Calculated properties

Within DFT (PBEsol), Zr2Si (No. 194) is found to have a ρ(300 K) of 35.5 micro-ohm cm. In the lab, Zr2Si (tetragonal, I4/mcm) shows a resistivity of 49.4 μΩ cm.
Within PBEsol+D3(BJ), MgZn3Se4 (Pm) is found to have a harmonic average of the effective mass of holes over crystal directions of 0.318 m0.
Within DFT (PBEsol), MoSi2 (No. 123) (at the lattice parameters of FeSi2) is found to have a density of electronic states g(E) within roughly 0.2 eV on either side of the Fermi level of 0.648 states/eV per atom and a ⟨vF⟩ of 3.890 10⁵ m/s.
Ga7AlN8 (No. 156) was studied in SCAN0, where its calculated VBM–CBM gap equals 4.31 eV.